First-principles data

Task: estimate the BEEF-vdW result for 6H-BaFeO3 (P63/mmc) (remark: doubtful: it includes the strain energy of another functional's geometry).
Answer: formation energy per atom -2.02 eV atom⁻¹

Task: estimate the PBEsol result for a Te-on-vanadium substitution in zircon-type scandium vanadate (I4_1/amd) (1/8 substitution).
Answer: total spin magnetic moment of the cell 1 Bohr magnetons and largest local magnetic moment (spin contribution) 0.154 Bohr magnetons

Task: estimate the PBEsol result for the (001) face of SmOF (samarium oxyfluoride) (Pnma) (film thickness 3.4 Å).
Answer: ionization potential 5.04 eV

Task: estimate the SOGGA result for PbCdSnS3 (P3m1).
Answer: computed maximum bandgap in the neighbourhood of the Fermi energy 0.284 eV and computed occupied-unoccupied gap 0.284 eV

Q: What does mBEEF give for a neutral O vacancy (next to 1 Cr and 2 Sc) in Sc2IrCrO8 (Cmmm) (24-atom cell, from the pure elements) (remark: doubtful: it includes the strain energy of another functional's geometry)?
A: The formation enthalpy is 2.24 eV.

Task: estimate the r²SCAN+D3(BJ)+SOC result for a neutral vacancy on the Rh sublattice (11-fold site) in HfRh6Ge3P (P-6m2) (33-atom supercell, elemental reference states) (remark: doubtful: it includes the strain energy of another functional's geometry).
Answer: formation enthalpy 1.63 eV

Q: What does MACE-MPA-0 (machine-learned potential) give for a Cu-on-Mg substitution (site 2 of 2) in Mg3Sc9O2 (P-3m1) (1/6 substitution)?
A: The substitution energy E_sub is -0.03 eV.

Task: estimate the r²SCAN+rVV10 result for a Ru-on-Ta substitution in monoclinic Ba2BiTaO6 (1/4 substitution) (remark: doubtful: it includes the strain energy of another functional's geometry).
Answer: substitution energy E_sub 7.19 eV

Q: What does HSEsol give for Mg2HgZnSe4 (I-42m)?
A: The computed band-gap energy is 2.07 eV.

Task: estimate the LDA result for BaPbAl4O8 (Pm).
Answer: cell volume per atom 14.0 Å³ per atom

Task: estimate the BEEF-vdW result for ZrPd2Sb(10-10) (P6_3/mmc) (film thickness 7.7 Å).
Answer: work function 4.15 eV

Task: estimate the HSE06+D3(BJ) result for an Ir-on-In substitution (site 2 of 2) in epsilon-indium monoselenide (1/16 substitution) (remark: doubtful: it includes the strain energy of another functional's geometry).
Answer: substitution energy E_sub 3.28 eV

Q: What does MACE-MPA-0 (machine-learned potential) give for SnSi3C2Ge2 (P3m1)?
A: The cell volume per atom is 17.4 Å³ per atom.

Q: What does rev-vdW-DF2 give for a neutral Pt-on-Y antisite defect in Y2Pt2Bi (P4/mbm) (30-atom supercell, elemental reference states) (remark: doubtful: it includes the strain energy of another functional's geometry)?
A: The formation enthalpy is 2.98 eV.

Task: estimate the AM05 result for CaLaPdAg (Pm).
Answer: computed band-gap energy 0.00 eV

Task: estimate the PBEsol result for a neutral vacancy on the Al sublattice in ZrRuAl (P31m) (27-atom simulation cell).
Answer: electronic DOS in a window of about ±0.4 eV centered on the Fermi energy 0.683 states/eV per atom

Q: What does rMS-RPBEl give for InPd4Sb3 (Imm2) (remark: doubtful: it includes the strain energy of another functional's geometry)?
A: The formation energy per atom is -0.52 eV atom⁻¹.

Q: What does r²SCAN give for Hf5NbRh4(110) (P4/mmm) (film thickness 4.7 Å)?
A: The surface energy σ is 1.75 J/m^2.

Task: estimate the HSE06 result for a neutral Cu-on-Ni antisite in Pt2NiCu5 (Pbam) (32-atom cell).
Answer: electronic DOS in a window of about ±0.4 eV centered on the Fermi energy 0.351 states/eV per atom

Q: What does HISS give for a neutral vacancy on the Mg sublattice in MgHfNi4 (F-43m) (24-atom simulation cell)?
A: The electronic DOS in a window of about ±0.4 eV centered on the Fermi energy is 0.433 states/eV per atom.

Q: What does r²SCAN give for a neutral Sc vacancy (site 1 of 4) in Sc9HfAl2 (P4/mmm) (24-atom cell)?
A: The mean radial displacement of the defect's first coordination shell (positive outward) is -0.038 Å and the displacement d_max of the most displaced host atom is 0.656 Å.

Q: What does PET-OMAD-S (machine-learned potential) give for a neutral vacancy on the Sr sublattice in SrPd2Au4 (I4/mmm) (28-atom supercell, elemental reference states)?
A: The formation enthalpy is 3.60 eV.

Task: estimate the HSE06 result for Ba2CrF6 (Cmce) (remark: doubtful: two programs disagree under PBEsol).
Answer: largest local magnetic moment (spin contribution) 3.721 Bohr magnetons

Task: estimate the r²SCAN result for the (100) surface of Mg4MnSTe4 (I-4) (14.7 Å film).
Answer: ionization potential 5.28 eV

Q: What does rev-vdW-DF2 give for TaNbCu2Al2 (Amm2)?
A: The electronic DOS in a window of about ±0.4 eV centered on the Fermi energy is 0.730 states/eV per atom.

Task: estimate the r²SCAN result for the (010) face of Li2TiO3 (lithium metatitanate) (C2/c) (film thickness 12.8 Å).
Answer: average nearest-neighbor distance 1.933 Å, slab thickness between the outermost nuclei 11.90 Å and shortest interatomic distance d_min 1.783 Å

Q: What does r²SCAN+D3(BJ)-ATM give for Al substituting for B (site 2 of 2) in Ca4LuB3O10 (Cm) (1 in 6)?
A: The computed maximum bandgap in the neighbourhood of the Fermi energy is 4.817 eV and the computed occupied-unoccupied gap is 4.817 eV.

Task: estimate the PBEsol result for neutral B at an interstitial site in NiAgCu6 (Pm) (32-atom supercell, elemental reference states).
Answer: formation enthalpy 0.85 eV

Task: estimate the r²SCAN result for Zr3TiNi8 (Immm).
Answer: electronic DOS in a window of about ±0.4 eV centered on the Fermi energy 0.836 states/eV per atom

Q: What does mTASK give for rutile stannic oxide (P4_2/mnm)?
A: The optical absorption threshold at 10 per micron is 4.850 eV, the spectral reflectance at 589 nm is 8.883 %, the 589 nm refractive index is 1.849, the k (589 nm) is 0.000, the 193 nm refractive index is 2.020 and the k (193 nm) is 0.286.
In the lab, SnO2 (P42/mnm) shows a refractive index of 2.006 (rutile).

Q: What does HSEsol give for the neutral La self-interstitial in SrLaCoH6 (F-43m) (36-atom simulation cell) (remark: doubtful)?
A: The total spin magnetic moment of the cell is 11 Bohr magnetons.

Task: estimate the LDA result for Ga2NAs (R3m).
Answer: electronic DOS in a window of about ±0.2 eV centered on the Fermi energy 0.122 states/eV per atom